OH-terminated amorphous InGaZnO₄ (6.9 OH nm⁻²), band of the O-H stretch of weakly hydrogen-bonded OH bonded to Ga and In (one mode per cell) at the reacting site before the step O-H* + O-Si(SiCl3)Cl2* → (O)2Si(SiCl3)Cl* + HCl (earlier: Si2Cl6 binds at O-H and loses Cl as HCl; SiCl3 = trichlorosilyl), 1.2 nm² cell by PBEsol (remark: one small patch, and a learned potential made the glass) -> avg. bond length (stretching bonds) 0.982 Å